Computed values

formula	space group	case	method	remark	result
AuC4P3	Ima2	-	PBEsol+D3(BJ)	-	density of states within about 0.4 eV of the Fermi energy 0.126 states/eV per atom
cubic TiCu2O4	Fd-3m	with the lattice vectors of Fe2TiO4	DFT (PBEsol)	-	density of states within about 0.4 eV of the Fermi energy 0.678 states/eV per atom; spin polarization near EF -71.05 %; maximum local spin moment 0.607 μB
Pt2NiZn	Pmmm	spins alternating (010) planes	DFT (PBEsol)	-	density of states within about 0.4 eV of the Fermi energy 1.105 states/eV per atom; maximum local spin moment 0.608 μB; ΔE relative to the ferromagnetic (FM) start 9.21 meV per Ni atom
trigonal VMo3Se3Te5	P3m1	pressure: 1.5 GPa	r²SCAN+rVV10	-	density of states within about 0.4 eV of the Fermi energy 0.146 states/eV per atom; spin polarization near EF 10.39 %; maximum local spin moment 1.142 μB
tetragonal PdPtRhCr	P4mm	-	DFT (PBEsol)	-	density of states within about 0.4 eV of the Fermi energy 0.993 states/eV per atom; maximum local spin moment 1.525 μB
rhombohedral Al4Pt2Cr	R-3m	-	vdW-DF2	-	density of states within about 0.4 eV of the Fermi energy 0.219 states/eV per atom; maximum local spin moment 2.805 μB
orthorhombic Sn7Co2La3	Cmmm	-	WC	-	density of states within about 0.4 eV of the Fermi energy 0.619 states/eV per atom
rhombohedral GeAs2Te4	R-3m	20% unlike-species pairs, R-3m ordering	r²SCAN+rVV10	-	density of states within about 0.4 eV of the Fermi energy 0.174 states/eV per atom; configurational energy relative to the ordered R-3m structure containing 40% unlike pairs -7.763 meV atom⁻¹
Fe2CuPdTe8	C2/m	-	DFT (r2SCAN)	-	density of states within about 0.4 eV of the Fermi energy 0.508 states/eV per atom; spin polarization near EF -15.25 %; maximum local spin moment 1.471 μB
monoclinic Mo3TiSe5Te3	Cm	+0.75% biaxial strain parallel to (100)	rev-vdW-DF2	-	density of states within about 0.4 eV of the Fermi energy 0.400 states/eV per atom; total energy per atom referenced to zero strain 1.095 meV atom⁻¹; half-trace of the in-plane stress tensor (compression negative) 1.073 GPa
Ti6C3N2	C2/m	-2% biaxial strain in the (010) plane	vdW-DF	-	density of states within about 0.4 eV of the Fermi energy 0.358 states/eV per atom
HfZrV6Ge4	Amm2	-	mBEEF	doubtful: the average over energy may be far from the value at the Fermi level itself, and can even change the other way	density of states within about 0.4 eV of the Fermi energy 0.483 states/eV per atom
trigonal PtSe2O6F2	P-3	with the lattice vectors of PtS2O6F2	LDA (VWN)	-	density of states within about 0.4 eV of the Fermi energy 0.408 states/eV per atom
Ta5WMo6	Immm	-	hybrid DFT (HSE06)	-	density of states within about 0.4 eV of the Fermi energy 0.516 states/eV per atom
tetragonal tantalum(II) oxide	I-4m2	with the lattice vectors of VO	BEEF-vdW	-	density of states within about 0.4 eV of the Fermi energy 0.813 states/eV per atom
Cu2GeTe3	Cc	-	DFT (r2SCAN)	-	density of states within about 0.4 eV of the Fermi energy 0.195 states/eV per atom; relative energy vs. Imm2 ordering 2.253 meV atom⁻¹
tetragonal Ni3RuY4	I4/mmm	+1.5% biaxial strain parallel to (001)	hybrid DFT (HSE06)	-	density of states within about 0.4 eV of the Fermi energy 0.496 states/eV per atom
orthorhombic Al5ReMn2	Amm2	-	DFT-LDA	-	density of states within about 0.4 eV of the Fermi energy 0.605 states/eV per atom; spin polarization near EF -10.45 %; maximum local spin moment 2.273 μB
tetragonal Ni4PtWSi6	P4mm	-	DFT (PBEsol)	-	density of states within about 0.4 eV of the Fermi energy 0.329 states/eV per atom
monoclinic VTiMnSe4	Cm	+−+− spin arrangement	DFT (PBEsol)	-	density of states within about 0.4 eV of the Fermi energy 0.687 states/eV per atom; maximum local spin moment 3.471 μB; energy difference ΔE with respect to the FM-initialised solution -12.08 meV per Mn atom
monoclinic Sn3Ni8	C2/m	-	DFT (PBEsol)	-	density of states within about 0.4 eV of the Fermi energy 0.918 states/eV per atom; modulus of rigidity (Hill average) 58.12 GPa; E_VRH 157.6 GPa; Hill-averaged Poisson ratio 0.355; isotropic aggregate VP 5.145 km s⁻¹; transverse elastic wave velocity in the polycrystal 2.437 km s⁻¹
PdPtCu4Zn6	I4/mmm	-	vdW-DF3-opt1	-	density of states within about 0.4 eV of the Fermi energy 0.301 states/eV per atom
ScGeTe4	Cmc21	-	v2-sregTM	-	density of states within about 0.4 eV of the Fermi energy 0.416 states/eV per atom
tetragonal trinickel phosphide	I-4	+1.2% uniaxial strain parallel to [001]	DFT (PBEsol)	-	density of states within about 0.4 eV of the Fermi energy 0.645 states/eV per atom; total energy per atom referenced to zero strain 0.693 meV atom⁻¹; uniaxial stress (tension positive) 1.907 GPa